Calculated properties

rigid-ion Morse (force field) gives ordered Mg0.5Zn0.5O (R-3m) (-1.5% biaxial strain in the (11-20) plane) a volume of 9 Å³ per atom.